When thermal ALD of Rh on Rh(111) from [RhCl(CO)2]2, then NH3, then H2 (doses: 10 Pa for 2 s then 100 Pa for 10 s then 100 Pa for 10 s, with 5 s purges) is calculated with a mean-field microkinetic model on r2SCAN+rVV10//rev-vdW-DF2 (worse than guessing on published processes) (remark: this model missed its lab check; the model has no sink for the precursor's carbon, so any that stays limits growth; no sign that the precursor is stable; the slab's lower magnetic state isn't used), the ALD process window, max. temperature (50–400 °C scanned) is 325 °C.